Calculated properties

compound	symmetry	method	volume per atom [Å3/atom]
SnGeSi2O8	P3	SevenNet-l3i5 (machine-learned potential)	18.6
In2PAs	P1	r²SCAN	27.1